Calculated properties

compound, case, functional, remark, O 1s XPS binding energy referred to the vacuum level of the surface before adsorption and calibrated to a single measured peak [eV], E_B(O 1s) − E_B(substrate O 1s) [eV]
amorphous SiO2 surface at a coverage of 4.1 OH per nm², "O atom (in C2F3O2; bonded to C; accepting an H bond from O) of the adsorbed product of the step OH* + CF3COOH → O2CCF3* + H2O, adsorption density 0.69 nm⁻²", PBEsol ΔSCF on r2SCAN+rVV10 geometries, "its lab check passed, but had no case like this; one small patch, and a learned potential made the glass; the surface is metastable, as it has a lower form; the product may have lower forms", 538.89, 0.73